Computed values

amorphous InZnO_x (In/Zn = 2/1), In atom (with a share of the trapped electrons; neighbours O at 2.12, 2.15, 2.18 and 2.22 Å; nearest metal In at 2.78 Å; 1.96 Å from the defect) at an O vacancy (charge 0; the missing O was bonded to 3 In; nearest metals In at 1.9 Å, In at 2.0 Å, In at 2.5 Å, Zn at 3.0 Å and Zn at 3.1 Å); r2SCAN ΔSCF (remark: not checked against measurements; a learned potential made the glass); core-level In 3d binding-energy shift (relative to its element's mean in the defect-free film) -0.52 eV
amorphous In-Ga oxide (In:Ga = 1:1), In atom (neighbours O at 2.07, 2.07, 2.13, 2.17 and 2.18 Å; nearest metal Ga at 3.14 Å; 2.66 Å from the defect) at interstitial H (charge +1; as a hydroxyl; nearest metals In at 2.7 Å, In at 2.7 Å, In at 2.8 Å, Ga at 3.0 Å and Ga at 3.4 Å); r2SCAN ΔSCF (remark: not checked against measurements; a learned potential made the glass; without the cell's charged background, about 0.2 eV higher per unit of positive charge); core-level In 3d binding-energy shift (relative to its element's mean in the defect-free film) 0.34 eV
low-density amorphous InGaZnO₄ (5.24 g/cm³), In atom (with a share of the trapped electrons; neighbours O at 2.12, 2.12, 2.16 and 2.50 Å; nearest metal Zn at 2.69 Å; 1.7 Å from the defect) at an O vacancy with one H 2.5 Å away (charge -1; as H on metal; the missing O was bonded to 2 In and 2 Zn; the metals nearest to the vacant site are In at 1.7 Å, Zn at 1.8 Å, In at 2.1 Å, Zn at 2.3 Å and Ga at 3.4 Å); LAK ΔSCF on r2SCAN geometries (remark: not checked against measurements; a learned potential made the glass; it may ionize in a larger cell; metals trap two of the electrons, and in HSE06 such forms are almost never as stable as charge +1; without the cell's charged background, about 0.2 eV higher per unit of positive charge); core-level In 3d binding-energy shift (relative to its element's mean in the defect-free film) -0.76 eV
amorphous InGaO_x (In/Ga = 3/1), In atom (neighbours O at 2.19, 2.21, 2.21, 2.22 and 2.23 Å; H at 1.78 Å; nearest metal In at 3.11 Å; 1.78 Å from the defect) at an O vacancy with one H 3.6 Å away (charge -1; as H on metal; the missing O was bonded to 3 In and 1 Ga; the metals nearest to the vacant site are Ga at 1.3 Å, In at 1.7 Å, In at 2.6 Å, In at 2.6 Å and In at 3.7 Å); LAK ΔSCF on r2SCAN geometries (remark: not checked against measurements; a learned potential made the glass; metals trap two of the electrons, and in HSE06 such forms are almost never as stable as charge +1; without the cell's charged background, about 0.2 eV higher per unit of positive charge); core-level In 3d binding-energy shift (relative to its element's mean in the defect-free film) -0.04 eV
wurtzite GaN (P63mc), In on Ga's site next to Sn on Ga's site, charge +1, atom: In with 4 N at 2.09 to 2.13 Å, part of the defect; HSE06 ΔSCF on r2SCAN geometries (remark: such values missed their lab check, which had only other elements); core-level In 3d binding-energy shift (relative to In on Ga's site at charge 0) 0.46 eV
amorphous SiO2 on amorphous InGaZnO4 (model 2), In atom (bonded to 5 O at 2.03 to 2.20 Å; 4.3 Å from the defect's centre; 1.4 Å into the amorphous InGaZnO4 from the interface) at an O vacancy with added H (charge +3; 0.3 Å into the amorphous InGaZnO4 from the interface) in a stack; r2SCAN ΔSCF on HSE06 geometries (remark: atoms' shifts narrowly missed their lab check; one small model of the interface; includes a wider rearrangement of the stack; atoms move off their sites; the passivant doesn't stay bonded at the defect); core-level In 3d binding-energy shift (relative to the same atom without the defect) 0.83 eV
amorphous multicomponent oxide with In, Ga and Zn cations in a mole ratio of 10:1:1, In atom (with a share of the trapped electrons; neighbours O at 2.13, 2.19, 2.30, 2.35 and 2.58 Å; nearest metal In at 3.20 Å; 2.01 Å from the defect) at an O vacancy (charge 0; the missing O was bonded to 4 In; nearest metals In at 1.8 Å, In at 2.0 Å, In at 2.4 Å, In at 2.7 Å and In at 3.9 Å); r2SCAN ΔSCF (remark: not checked against measurements; a learned potential made the glass); core-level In 3d binding-energy shift (relative to its element's mean in the defect-free film) 0.07 eV
In₂O₃ in the amorphous state, In atom (with a share of the trapped electrons; neighbours O at 2.10, 2.20, 2.27 and 2.29 Å; nearest metal In at 2.83 Å; 3.26 Å from the defect) at interstitial H (charge -1; as a hydroxyl; nearest metals In at 2.6 Å, In at 2.7 Å, In at 2.9 Å, In at 3.2 Å and In at 3.2 Å); r2SCAN ΔSCF (remark: not checked against measurements; a learned potential made the glass; metals trap two of the electrons, and in HSE06 such forms are almost never as stable as charge +1; includes a lasting rearrangement of the glass; without the cell's charged background, about 0.2 eV higher per unit of positive charge); core-level In 3d binding-energy shift (relative to its element's mean in the defect-free film) -0.19 eV
amorphous multicomponent oxide with In, Ga and Zn cations in a mole ratio of 2:1:1, In atom (neighbours O at 2.10, 2.14, 2.15, 2.16 and 2.17 Å; nearest metal Zn at 3.14 Å; 3.8 Å from the defect) at interstitial H (charge +1; as a hydroxyl; nearest metals Zn at 2.5 Å, In at 2.6 Å, Zn at 2.7 Å, Ga at 2.9 Å and Zn at 2.9 Å); LAK ΔSCF on r2SCAN geometries (remark: not checked against measurements; a learned potential made the glass; includes a lasting rearrangement of the glass; without the cell's charged background, about 0.2 eV higher per unit of positive charge); core-level In 3d binding-energy shift (relative to its element's mean in the defect-free film) 0.11 eV
amorphous In-Zn oxide (In:Zn = 5:1), In atom (with a share of the trapped electrons; neighbours O at 2.11, 2.17, 2.24, 2.26 and 2.34 Å; nearest metal In at 2.91 Å; 2.42 Å from the defect) at an O vacancy holding one H (charge -1; as H on metal; the missing O was bonded to 4 In; nearest metals In at 2.0 Å, In at 2.2 Å, In at 2.3 Å, In at 2.4 Å and Zn at 3.3 Å); r2SCAN ΔSCF (remark: not checked against measurements; a learned potential made the glass; it may ionize in a larger cell; metals trap two of the electrons, and in HSE06 such forms are almost never as stable as charge +1; without the cell's charged background, about 0.2 eV higher per unit of positive charge); core-level In 3d binding-energy shift (relative to its element's mean in the defect-free film) -0.44 eV